ScInSi₂O₇ (space group C2, no. 5) by HSEsol (remark: doubtful: it includes the strain energy of another functional's geometry) -> energy of mixing from In2Si2O7 and Sc2Si2O7 in the C2/m structure 3.790 meV/atom